Computed values

[DFT-LDA] TaMo3S8 (P-6m2): density of states within about 0.4 eV of the Fermi level = 0.186 states/eV per atom
[DFT-LDA] monoclinic Zr6P2O (#12): density of states within about 0.4 eV of the Fermi level = 0.611 states/eV per atom
[PBE+D4] trigonal SrAl2Si2 (#164): density of states within about 0.4 eV of the Fermi level = 0.120 states/eV per atom
[TPSS] hexagonal CaHgGeSb2 (#187), Sc_Ca defect, substituted fraction x = 1/6: density of states within about 0.4 eV of the Fermi level = 0.455 states/eV per atom
[r²SCAN+SOC] trigonal ZrTa2C3 (#164): density of states within about 0.4 eV of the Fermi level = 0.285 states/eV per atom
[DFT (PBE)] cubic OsSe2 (osmium diselenide) (#205), Br_Se defect, substituted fraction x = 1/16: density of states within about 0.4 eV of the Fermi level = 0.120 states/eV per atom
[r²SCAN+SOC] C15 ZrV2 (Fd-3m), Hf substituting for Zr, 25% Hf: density of states within about 0.4 eV of the Fermi level = 1.714 states/eV per atom
[r²SCAN+rVV10] monoclinic ordered Sn0.5Ge0.5 (#6), P_Ge defect (next to 2 Ge and 2 Sn), dopant: P, 25%: density of states within about 0.4 eV of the Fermi level = 0.174 states/eV per atom
[r2SCAN meta-GGA] orthorhombic OsB2 (Pmmn), C substituting for B, 12.5% C: density of states within about 0.4 eV of the Fermi level = 0.236 states/eV per atom
[r2SCAN meta-GGA] cubic SrHg (#221), Ag_Hg defect, substituted fraction x = 1/16: density of states within about 0.4 eV of the Fermi level = 0.657 states/eV per atom
[r2SCAN meta-GGA] rhombohedral Ba3Au2 (#148), C_i[0] defect, 30 atoms per supercell: density of states within about 0.4 eV of the Fermi level = 0.779 states/eV per atom
[DFT (PBE)] NiAs-type PtSn (P63/mmc), Ag substituting for Pt, 25% Ag: density of states within about 0.4 eV of the Fermi level = 0.444 states/eV per atom
[DFT (PBE)] H-phase Ti2AlC: density of states within about 0.4 eV of the Fermi level = 0.402 states/eV per atom
[GFN1-xTB (tight binding)] monoclinic NbWS2Se2 (#6), As_Se defect (site 4 of 4), dopant: As, 12.5%: density of states within about 0.4 eV of the Fermi level = 0.573 states/eV per atom
[AM05] orthorhombic HfMoC (#62), Hf_i[0] defect, 24 atoms per supercell: density of states within about 0.4 eV of the Fermi level = 0.478 states/eV per atom
[DFT (PBE)] hexagonal NiMoP2 (#194): density of states within about 0.4 eV of the Fermi level = 0.345 states/eV per atom